Computed values

FeCo2Pt3Ni2 [P4mm]; SOGGA; net spin moment: 1.1 Bohr magnetons per atom